When an In atom (bonded to 5 O; to 6 O without the defect; 2.96 Å from the defect) at interstitial H (charge +1; as a hydroxyl; nearest metals Zn at 2.3 Å, Zn at 2.6 Å, Zn at 2.7 Å, In at 2.8 Å and In at 2.8 Å) in amorphous oxide with a metal composition of In:Ga:Zn = 4:2:3 is calculated with LAK on r²SCAN geometries (remark: such values missed their lab check, which had only other elements; a learned potential made the glass), the C_Q (e²qQ/h) of ¹¹⁵In is 275 MHz.
We ran ωB97M-V/SMD//B3LYP-D4 on the ethylenediamine-assisted reaction Si(OH)3-OSi(OH)3 + H2O (aq, Si-O cleavage, SiO2 cluster model) (3 extra explicit H2O, [etchant] = 1 M, associative pathway) (remark: this method missed its lab check) and found that its gas-phase electronic component of the free-energy barrier at 25 °C is -64.1 kJ/mol, its contribution of implicit solvation to the free energy of activation at 25 °C is 15.7 kJ/mol, its ZPE part of the Gibbs barrier (25 °C) is 24.4 kJ/mol, its thermal enthalpy contribution to ΔG‡ at 25 °C is -7.0 kJ/mol and its entropic contribution (−TΔS‡) to the Gibbs free energy of activation at 25 °C is 71.2 kJ/mol.
When Zr at the Ni position in MnP-type nickel monosilicide (space group Pnma) is calculated with r2SCAN meta-GGA (remark: not checked against measurements), the lowest principal elastic dipole moment (positive sign: defect expands the lattice) is 16.2 eV, the intermediate principal elastic dipole component (sign convention: positive = expansive) is 18.1 eV and the elastic dipole tensor, max. principal value (> 0 for expansion) is 20.8 eV.
We ran r²SCAN+rVV10 on t-phase Hf0.5Zr0.5O2 (space group P42/nmc) with 6.25 cation% Ce (Hf15Zr15Ce2O64 SQS supercell, one configuration, matched to the polar phase's (001) plane at -3% biaxial strain, own lowest-energy orientation) (remark: not checked against measurements) and found that its tr(ε∞)/3 is 5.06.
We ran DFT (PBEsol) on anatase TiO2 co-doped with 2 Al and 1 Mo on Ti sites per 8 formula units (Cm symmetry, lowest in energy of the configurations tested, zero-stress cell, axes as in ideal anatase (a ≤ b), single domain at constant strain and 0 K) (remark: the same calculation in r2SCAN+rVV10 missed its lab check) and found that its b-axis relative permittivity between −1 and +1 MV/cm is 41.1, its induced polarization along b at 1 MV/cm (stiffer sense) is 3.52 μC cm⁻², its stored energy density at 1 MV/cm along the b axis for the stiffer field polarity is 1.74 J/cm³, its P(1 MV/cm) − P(0) along the softer sense of b is 3.57 μC cm⁻² and its stored energy density ∫E dP from 0 to 1 MV/cm along b, on the softer side of the P–E curve is 1.78 J/cm³.
When a Ga vacancy with added 2 H near the interface of amorphous Al2O3 on amorphous InGa3Zn2O8 (2.2 Å into the amorphous InGa3Zn2O8 from interface 1) is calculated with r2SCAN meta-GGA (remark: one site in one model; one charge is only metastable; the glass itself may hold the carrier; the same calculation in HSE06 missed its lab check), the defect level (0/-1) above EV of a-InGa3Zn2O8 is -0.71 eV.
We ran r2SCAN meta-GGA on oxygen vacancy in a metal-insulator-metal structure with amorphous Al2O3 and W(110) electrodes (in the a-Al2O3 dielectric, 7.2 Å from the terminating plane of the electrode at interface 1, first shell of 3 Al, density per area 8.8×10¹³ cm⁻²) (remark: one site in one model; unstable Bader basins) and found that its defect-to-electrode electron transfer (Bader charge analysis) is 0.00.
When the gas-phase dissociative ionization e⁻ + GeMe3(vinyl) → GeMe2(vinyl)⁺ + CH3 + 2 e⁻ is calculated with r²SCAN-D4//ωB97X-D3(BJ) (remark: not checked against measurements), the Eth (thermochemical, 0 K) is 9.39 eV.
We ran rev-vdW-DF2 on the band of the Mo-O stretch of O bonded to Mo (one mode per cell) at the reacting site after the step MoOCl4 → MoOCl3* + Cl* on adsorbate-free Al(111) (cell area 1.1 nm²) (remark: such values missed their lab check in r2SCAN+rVV10; the product may have lower forms) and found that its harmonic frequency is 952 1/cm.
When the etch step *Al + *OH + HF(g) → *Al-F + H2O(g) (HF turning OH into H2O) on (OH + H)/AlN(10-10) (1 OH per top Al site, 1 H per top N site) (0.93 nm² surface cell) is calculated with HSE06-D3(BJ)//r²SCAN+rVV10 (remark: not checked against measurements; the surface is metastable, as it has a lower form), the E_ads of the reactant (negative if bound) is -0.73 eV, the ΔE_rxn with reactants and products at infinite separation is -0.38 eV, the net energy change from separated reactants to separated products at the best site located is -0.38 eV, the ΔE_rxn from isolated reactants to adsorbed products (before desorption) is -0.73 eV and the E_des of the gaseous product is 0.35 eV.
When Tl at a substitutional site in c-elemental silicon (charge 0, spin 1/2, about C3v symmetry, nucleus: Si with 4 Si at 2.35 to 2.36 Å, 3.71 Å from the atom with the most spin, mean of 3 alike) is calculated with r²SCAN on HSE06 geometries (remark: probably depends on the cell's size; the isotropic part lacks core polarization), the isotropic ²⁹Si hyperfine parameter A_iso is -11.4 MHz and the A_dip(²⁹Si) (A∥ = A_iso + 2A_dip) is -4.18 MHz.
We ran ωB97M-V//ωB97X-D3(BJ) on dissociative ionization of gaseous Pt(PF3)2 to Pt(PF3)⁺ + PF3 + 2e⁻ by electron impact (remark: not checked against measurements; far from the other functionals) and found that its Eth (thermochemical, 0 K) is 10.31 eV.
We ran HSE06 hybrid DFT on CaZn5 (space group P6/mmm) (remark: not checked against measurements) and found that its specific Sharvin conductance, (0001) plane is 0.564 ×10¹⁵ S/m², its specific Sharvin conductance, (10-10) plane is 0.566 ×10¹⁵ S/m², its specific Sharvin conductance, (11-20) plane is 0.595 ×10¹⁵ S/m², its specific Sharvin conductance, (10-11) plane is 0.656 ×10¹⁵ S/m² and its orientation-averaged ballistic conductance per unit area is 0.627 ×10¹⁵ S/m².
We ran optB88-vdW on rev-vdW-DF2 geometries on an ordered monolayer of the thiol C6H6S (R-SH → RS* + H*, R = phenyl, H* on a surface anion) on HfO2(-111) (monoclinic, clean surface) (1-molecule cell, 2.29 molecules/nm²) (remark: not checked against measurements) and found that its energy change per molecule on reaction of the gas with the uncoated surface (negative if energy is released) is -2.15 eV.
When (N,N'-diisopropylacetamidinato)copper dimer adsorbed on bare Cu(111) (molecular adsorbate, areal density 0.67 nm⁻²) is calculated with r²SCAN+rVV10 (remark: this method missed its lab check), the energy of adsorption, negative when adsorption is favorable is -2.84 eV.
When the O interstitial at the coincidence-lattice interface between tetragonal WSi2(110) and Si-terminated 3C-SiC(111) (areal solute density 1/0.71 nm⁻², commensurate 4:9 surface cells, θ = 0.2°, ε(SiC) = -1.7%, -2.5%) is calculated with r2SCAN meta-GGA (remark: not checked against measurements; an idealized interface, with no sites tried inside the SiC; includes a transfer of charge that parted faces wouldn't have), the E_seg,FS (interstitial site in bulk WSi2, solute on the SiC fracture surface, negative if favourable) is -5.57 eV.